1. the reaction HI* + Br* → HBr* + I* on Mo(110): harmonic transition-state theory on RPBE//rev-vdW-DF2 log10 of the forward rate constant in s⁻¹ (200 °C, per site at unit coverages) 10.4, log10 of the forward rate constant in s⁻¹ (300 °C, per site at unit coverages) 10.7, log10 of the forward rate constant in s⁻¹ (400 °C, per site at unit coverages) 11.0, log10 of the backward rate constant in s⁻¹ (300 °C, per site at unit coverages) 11.5
2. 2×1-reconstructed (100) face of germanium with each row consisting of identically oriented OH–Ge–Ge–H dimers, band of the Ge-O stretch of OH bonded to Ge (one mode per cell) at the reacting site after the step O-H* + Hf(NMe2)4 → O-Hf(NMe2)3* + HNMe2, 1.3 nm² cell: r2SCAN+rVV10 (remark: the product may have lower forms) mean length of the stretching bonds 1.789 Å, Cartesian force constant between the bond's two atoms (along the bond) 19.5 eV/Å²
3. tricarbonyl(1,3-cyclohexadiene)ruthenium adsorbed on bare β-Mo2N(001), coverage 0.69 per nm², reacted: split into RuC8H8O2 (on Mo and N) and CO (on Mo), 1 Ru-C bond opened: rev-vdW-DF2 (remark: the same calculation in r2SCAN+rVV10 missed its lab check; the surface is metastable, as it has a lower form; other products may be lower) reactive adsorption energy from the gas (negative if exothermic) -3.91 eV
4. dried amorphous SiO2, with strained, exposed Si and 1.4 free OH per nm², surface Si atom (bonded to 3 O, and to Cl of the adsorbate; 0.9 Å below the adsorbate-free surface's top heavy atom) beside reacted TaCl5 (inserted into a surface Si-O bond), coverage 0.69 per nm²: PBEsol ΔSCF on r2SCAN+rVV10 geometries (remark: its lab check passed, but had no case like this; one small patch, and a learned potential made the glass; the surface is metastable, as it has a lower form; other products may be lower) core-level Si 2p3/2 binding energy (from the vacuum level of the adsorbate-free surface, calibrated to one measured line) 109.00 eV, core-level Si 2p3/2 binding-energy shift (relative to the substrate's own line) 0.43 eV
5. Al3Sc in No. 221, Al-site Si (SiAl): PBEsol + defect scattering theory (remark: not checked against measurements) residual resistivity in the dilute limit 1.46 μΩ cm per at.%
6. monoclinic HfO2 in No. 14, Mo interstitial (Mo_i), net spin 1 μB at charge -3 and 0 μB at charge -4: HSE06 (remark: one charge is never the lowest (negative U); such energies were too low in their lab check) vertical photoionization energy (electron release from charge -4) 1.10 eV
7. InGaZnO4 in No. 10, oxygen–gallium divacancy (VO–VGa), with its cations ordered, on the O site with 2 Ga + 2 Zn neighbours at a mean 1.99 Å, net spin 2 μB at charge +1 and 1 μB at charge 0: r2SCAN + one-dimensional multiphonon theory with HSE06 coupling (remark: one charge is never the lowest (negative U); near or past the s-wave limit, so it only shows fast capture; such values missed their lab check badly, and real capture can be far faster) direct multiphonon capture cross-section at 300 K (hole capture at charge 0) 6.8e-16 cm²
8. wz-Al0.67Sc0.33N with a cation-site La concentration of 8.33%, (0001) film at -1% biaxial strain, one quasi-random Al28Sc16La4N48 cell, uniform polarization reversal through the layered hexagonal structure: r2SCAN+rVV10 (remark: not checked against measurements) switching barrier 368.4 meV per formula unit, energy of the reversed state relative to the start, with the dopants left in place 11.8 meV per formula unit, spontaneous polarization (half the charge switched along c) 110.3 μC/cm²
9. bare Cu(111) surface, Cl atom (bonded to P; one of 3 alike) of intact adsorbed PCl3, coverage 1.14 per nm²: r2SCAN+rVV10 (remark: at best metastable, as a reacted form is lower) bond length Cl-P 2.06 Å, height above the adsorbate-free surface's top heavy atom 3.2 Å
10. gaseous ScH(NHMe)2, name: hydridobis(methylamido)scandium: B2GP-PLYP-D3(BJ)//ωB97X-D3(BJ) (remark: not checked against measurements) vertical ionization energy 8.58 eV, adiabatic ionization energy (the cation is rearranged) 6.60 eV, adiabatic electron affinity 0.23 eV, anion vertical detachment energy 0.54 eV
11. bare Ru(0001) surface, C atom (bonded to 2 H, C and I) of intact adsorbed EtI, coverage 0.99 per nm²: PBEsol ΔSCF on r2SCAN+rVV10 geometries (remark: its lab check passed, but had no case like this; at best metastable, as a reacted form is lower) core-level C 1s binding energy (from the Fermi level, calibrated to one measured line) 283.97 eV
12. bare monoclinic ZrO2(-111), reaction Hf(NEtMe)4 → Hf(NEtMe)3* + NEtMe* (dissociative adsorption), 1.33 nm² cell: r2SCAN+rVV10 (remark: a more strongly bound state lies off this path; crowded by its periodic images) zero-point correction to the activation barrier (from the adsorbed state) 0.03 eV